Computed values

a-InGaZnO (In:Ga:Zn = 3:2:1), In atom (bonded to 5 O at 2.08 to 2.32 Å), melt-quench model no. 4, without defects by r2SCAN with semicore states (remark: such values missed their lab check, which had only other elements; a learned potential made the glass) => indium-115 quadrupolar coupling C_Q -323 MHz